## In5Bi6 (Immm)
r2SCAN+rVV10 results
hyperbolic spectral bandwidth Δ(ħω): 0.00 eV
mean imaginary dielectric constant ε₂ due to interband transitions at wavelengths of 800 to 2500 nm: 77

## Al2MgSc3 (P4/mmm, tetragonal)
DFT-r2SCAN results
hyperbolic spectral bandwidth Δ(ħω): 0.00 eV
mean imaginary dielectric constant ε₂ due to interband transitions at wavelengths of 800 to 2500 nm: 26

## AgMgBa (P-62m, hexagonal)
DFT-r2SCAN results
hyperbolic spectral bandwidth Δ(ħω): 0.00 eV
mean imaginary dielectric constant ε₂ due to interband transitions at wavelengths of 800 to 2500 nm: 34

## Pt4Ni3Hf (I4/mmm, tetragonal)
DFT-r2SCAN results
hyperbolic spectral bandwidth Δ(ħω): 0.00 eV
mean imaginary dielectric constant ε₂ due to interband transitions at wavelengths of 800 to 2500 nm: 59

## AuAg8Mg2 (C2/m, monoclinic)
DFT-r2SCAN results
hyperbolic spectral bandwidth Δ(ħω): 0.00 eV
mean imaginary dielectric constant ε₂ due to interband transitions at wavelengths of 800 to 2500 nm: 31

## Rh3CaGeSi (P-6m2, hexagonal)
DFT-r2SCAN results
hyperbolic spectral bandwidth Δ(ħω): 0.00 eV
mean imaginary dielectric constant ε₂ due to interband transitions at wavelengths of 800 to 2500 nm: 22

## In3Ag5Mg2 (C2/m, monoclinic)
DFT-r2SCAN results
hyperbolic spectral bandwidth Δ(ħω): 0.00 eV
mean imaginary dielectric constant ε₂ due to interband transitions at wavelengths of 800 to 2500 nm: 50

## RhBaGe2 (Cmcm, orthorhombic)
DFT-r2SCAN results
hyperbolic spectral bandwidth Δ(ħω): 0.00 eV
mean imaginary dielectric constant ε₂ due to interband transitions at wavelengths of 800 to 2500 nm: 30